formula & space group & functional & calculated Eg^dir [eV] \\
\hline
SnGeO4 & Cmmm & HSE06 & 2.97 \\